Computed values

compound & symmetry & functional & modulus of rigidity (G) [GPa] & elastic modulus (E) [GPa] \\
\hline
ScTaGe & I4/mmm & r2SCAN & 48 & 128 \\